DFT results

compound; symmetry; functional; remark; result
AgNiCo2F8; Cmmm; r2SCAN+U; elastically unstable; "elastic stiffness constant C11 202 GPa; elastic stiffness constant C12 30.4 GPa; elastic stiffness constant C13 102 GPa; elastic stiffness constant C22 200 GPa; elastic stiffness constant C23 83.6 GPa; elastic stiffness constant C33 190 GPa"
Ca2HfSe4; #55; r2SCAN+rVV10; -; "elastic stiffness constant C11 90.5 GPa; elastic stiffness constant C12 45.9 GPa; elastic stiffness constant C13 31.8 GPa; elastic stiffness constant C22 70.5 GPa; elastic stiffness constant C23 40.1 GPa; elastic stiffness constant C33 107 GPa"
SrInSn; #194; r2SCAN; -; "elastic stiffness constant C11 80.0 GPa; elastic stiffness constant C12 30.9 GPa; elastic stiffness constant C13 22.9 GPa; elastic stiffness constant C33 44.0 GPa; elastic stiffness constant C44 30.0 GPa"
TiPS; Immm; r2SCAN; -; "elastic stiffness constant C44 87.4 GPa; elastic stiffness constant C55 105 GPa; elastic stiffness constant C66 81.2 GPa"